DFT results

According to DFT (PBEsol), Sn₃Si₇ (I-4m2) (uniaxially strained by +3% along [110]) (remark: without LO-TO splitting) has a highest zone-center phonon of 451 cm-1.